{"formula": "α-cristobalite SiO2(101) with 4.9 Q³ silanols/nm²", "case": "C atom (in a molecule with no bond to the surface; bonded to 3 H and Si; one of 2 alike) of intact adsorbed SiMe2(NMe2)2, surface coverage 0.61 nm⁻²", "xc": "PBEsol ΔSCF on r²SCAN+rVV10 geometries", "remark": "its lab check passed, but had no case like this", "E_B(C 1s) (adsorbate-free surface E_vac = 0, calibrated to one experimental line) [eV]": 290.06}
{"formula": "Ru(0001) with one hcp-bound O atom per four top-layer Ru atoms (2×2 periodicity)", "case": "C atom (bonded to H, O and C) of intact adsorbed MeCHO, surface coverage 0.99 nm⁻²", "xc": "r²SCAN ΔSCF on r²SCAN+rVV10 geometries", "C 1s binding energy (referenced to the Fermi level, calibrated to one measured line) [eV]": 285.56}
{"formula": "OH-terminated m-HfO2(-111) (terminal OH: 2.3 nm⁻², bridging OH: 2.3 nm⁻²)", "case": "C atom (bonded to 3 F and C) of intact adsorbed CF3COOH, surface coverage 0.76 nm⁻²", "xc": "HSE06 ΔSCF on r²SCAN+rVV10 geometries", "remark": "its lab check passed, but had no case like this; at best metastable, as a reacted form is lower; a bond of the surface opens", "E_B(C 1s) (adsorbate-free surface E_vac = 0, calibrated to one experimental line) [eV]": 297.08}
{"formula": "Mo(110), with half a layer of O in threefold hollows (2×1)", "case": "C atom (in C6H16NSi; bonded to H, N and 2 C; one of 2 alike) of reacted SiH3(NiPr2) (split into C6H16NSi (on O) and H (on Mo)), coverage 0.89 per nm²", "xc": "RPBE ΔSCF on r²SCAN+rVV10 geometries", "remark": "its lab check passed, but had no case like this; other products may be lower; the hole is probably overscreened in this small cell", "C 1s binding energy (referenced to the Fermi level, calibrated to one measured line) [eV]": 285.92}